r²SCAN predicts that metanatrolite (Na2Al2Si3O10) in C2 (remark: signs depend on the cell's orientation) has an ions' part of the Pockels coefficient (r12) of -0.42 pm/V, an ions' part of the Pockels coefficient (r52) of 0.20 pm/V, an ions' part of the Pockels coefficient (r61) of -0.14 pm/V, an ions' part of the Pockels coefficient (r41) of 0.06 pm/V, an ions' part of the Pockels coefficient (r43) of 0.05 pm/V and an ions' part of the Pockels coefficient (r63) of 0.01 pm/V. r²SCAN gives Zn2TaN3 in Cmc21 (remark: signs depend on the cell's orientation) an ions' part of the Pockels coefficient (r33) of -1.12 pm/V, an ions' part of the Pockels coefficient (r42) of 0.66 pm/V, an ions' part of the Pockels coefficient (r51) of 0.42 pm/V, an ions' part of the Pockels coefficient (r23) of 0.30 pm/V and an ions' part of the Pockels coefficient (r13) of 0.00 pm/V. r²SCAN gives LaNiBi in F4̄3m, no. 216 (remark: signs depend on the cell's orientation) an ions' part of the Pockels coefficient (r41) of -0.82 pm/V. r2SCAN and r2SCAN+rVV10 predicts that Ag₂SiTe₃ in Cmc2₁, no. 36 (remark: signs depend on the cell's orientation) has an ions' part of the Pockels coefficient (r33) of -0.72 pm/V, an ions' part of the Pockels coefficient (r51) of 0.93 pm/V, an ions' part of the Pockels coefficient (r13) of 0.22 pm/V, an ions' part of the Pockels coefficient (r23) of 0.56 pm/V and an ions' part of the Pockels coefficient (r42) of 0.79 pm/V.